[transition-state theory on HSE06-D3(BJ)//r2SCAN+rVV10 (no better than guessing on published processes)] OH-terminated amorphous WO₃ (4.1 groups/nm², a model for natively oxidized W) compared to OH-terminated amorphous SiO₂ (4.1 groups/nm²), initial uptake of tricarbonyl(trimethylenemethane)ruthenium with no inhibitor, partial pressure of the precursor: 10 Pa (remark: r2SCAN+rVV10 missed its lab check on sticking probabilities; first steps on ideal surfaces, not a film's selectivity; one patch of a glass that a learned potential made; the reference surface relaxed to a lower form; the slab has a lower form; this approach missed its lab check on selectivity): log10 of the uptake rate on oxidised W over that on SiO₂ at 150 °C = 0.2